DFT results

CdI2-type silicon disulfide (#164), isolated sheet, 2 layers thick by DFT (LDA) → electron affinity χ 5.29 eV